According to optB88-vdW//rev-vdW-DF2, CCCHCHO adsorbed on Cu(111) (remark: the same calculation in rev-vdW-DF2 missed its lab check) has a formation energy (against CH4(g), H2O(g) and H2(g)) of 6.42 eV. According to HSE06, interstitial H near the interface of monoclinic HfO2(001) on amorphous SiO2 (0.6 Å into the monoclinic HfO2 from interface 2, bonded to 1 O at charge +2, bonded to 1 Hf + 1 Si at charge -1, Fermi level at the VBM of monoclinic HfO2, against H2 molecules) (remark: one site in one model; its depth differs with its charge; not checked against measurements) has a formation energy (charge +1) of -2.96 eV and a formation energy (charge -1) of 5.43 eV. At the optB88-vdW//rev-vdW-DF2 level, CHC adsorbed on Co/Si-terminated CoSi(100) (remark: the same calculation in rev-vdW-DF2 missed its lab check) shows a formation energy (against CH4(g) and H2(g)) of 3.22 eV. At the r2SCAN level, interstitial H atom in the vicinity of the a-HfO2/a-InGa3Zn2O8 interface (within amorphous InGa3Zn2O8, 4.9 Å off interface 1, attached to 1 O in charge state q = +1, to 1 Ga and 1 Zn in charge state q = -1, electron chemical potential at the VBM of a-InGa3Zn2O8, H2 molecules as reference) (remark: one site in one model; not checked against measurements) shows a formation energy (charge -1) of 3.05 eV. At the HISS level, Cl on O's site in amorphous In-Zn oxide (In:Zn = 1:2) (at an O site originally bonded to Zn at 1.96 Å, Zn at 2.03 Å, In at 2.06 Å, In at 2.46 Å, Fermi level at the conduction band minimum, against ½Cl2 and ½O2) (remark: a learned potential made the glass; not checked against measurements; one site in one model; a lower form of another sort isn't counted) shows a formation energy (charge +1) of 1.42 eV. According to DD-PBE0, interstitial O in amorphous Ga-Zn oxide (Ga:Zn = 1:1) (at a site where it rests at charge 0 as a peroxide ion, with O bonded to Zn at 1.96 Å, Zn at 1.98 Å, and O bonded to Ga at 1.91 Å, Zn at 2.17 Å, Fermi level at the conduction band minimum, against ½O2) (remark: a learned potential made the glass; not checked against measurements, and a related check on crystals missed; one site in one model) has a formation energy (charge 0) of 0.94 eV and a formation energy (charge -2) of -2.73 eV. At the r2SCAN+rVV10//rev-vdW-DF2 level, CCCHO adsorbed on the Mo(321) surface (remark: the same calculation in rev-vdW-DF2 missed its lab check) shows a formation energy (against CH4(g), H2O(g) and H2(g)) of 2.27 eV. At the optB88-vdW//rev-vdW-DF2 level, CH3CH2CH2C* on Si-terminated C54-TiSi2(111) (remark: the same calculation in rev-vdW-DF2 missed its lab check) shows a formation energy (against CH4(g) and H2(g)) of 2.95 eV. At the RPBE//rev-vdW-DF2 level, CH3CH2CH surface species on an Al3Ti(110) slab with aluminum termination (remark: the same calculation in rev-vdW-DF2 missed its lab check) shows a formation energy (against CH4(g) and H2(g)) of 3.04 eV. According to rev-vdW-DF2, HCOO adsorbed on the Ru(0001) surface (remark: this method missed its lab check) has a formation energy (against H2O(g), CH4(g) and H2(g)) of 0.67 eV. At the rev-vdW-DF2 level, CH3C(CH)CH3 adsorbed on W(110) (remark: this method missed its lab check) shows a formation energy (against CH4(g) and H2(g)) of 1.83 eV. According to r2SCAN+rVV10//rev-vdW-DF2, BC* on γ-TiAl(110) with Al termination (remark: the same calculation in rev-vdW-DF2 missed its lab check; the slab's lower magnetic state isn't used) has a formation energy (against BH3(g), CH4(g) and H2(g)) of 0.49 eV.